Simulation summary

We ran TASK on I(Br) in a sheet of C3NH5Br (16.7% I) (remark: doubtful) and found that its CBM depth below vacuum is 2.52 eV.
When F(O) (next to 3 Mg and 1 Zn) in MgZnO2 [Pmc21, #26] (1 in 16) is calculated with r2SCAN meta-GGA, the ΔE_sub is 0.70 eV.
When B(Si) (site 2 of 3) in Si7CGe6 [R3, #146] (1 in 14) is calculated with rVV10 (remark: doubtful: it includes the strain energy of another functional's geometry), the ΔE_sub is 1.17 eV.
We ran GGA-PBEsol on Mn(Ru) in C54 RuAl2 (12.5% Mn) and found that its M_tot per cell is 0.926 Bohr magnetons and its largest atomic spin magnetic moment is 1.102 Bohr magnetons.
When a neutral Ga-on-Hf antisite in Hf2Mn3Ga [R-3m] (24-atom cell) is calculated with DFT-LDA, the mean density of states in a window of roughly ±0.4 eV centred on EF is 1.111 states/eV per atom.
When a (11-20)-oriented AlB2 surface [P6/mmm, #191] (9.0 Å film) is calculated with r2SCAN meta-GGA, the work function φ is 4.87 eV.
We ran PET-OMat-S (machine-learned potential) on neutral V(Rh) in RhHg2 [P4/mmm, #123] (24-atom cell, Rh-rich) and found that its defect formation energy is 0.56 eV.
We ran r²SCAN+rVV10 on a nanosheet of SnZrO3 [R-3, #148] (1 layer) (remark: doubtful) and found that its effective mass of electrons is 1.61 mₑ.